First-principles data

Compound	Space group	Case	Theory	Remark	Result
SiC (silicon carbide)	F4̄3m	interstitial Si at the Si core of the Lomer edge dislocation, Burgers vector 1/2⟨110⟩, line along ⟨110⟩, glide plane (001), core structure: 5/7 ring, one defect per 12.3 Å of line	DFT (r2SCAN)	an electronic state is unsure; the crystal between the cell's cores is strongly sheared	distance r from the core center, most stable site, charge state +1 0.9 Å; percentage excess in Voronoi volume, in the pristine core, at its preferred site in charge state +1 18.5 %
W (tungsten)	Im3̄m	substitutional Ga (W site) at the 1/2⟨111⟩ dislocation of edge character, slip vector 1/2⟨111⟩ on (110), line sense along ⟨112⟩, one defect per 7.7 Å of dislocation length	DFT (PBEsol)	-	core-centre distance of the minimum-energy site 0.7 Å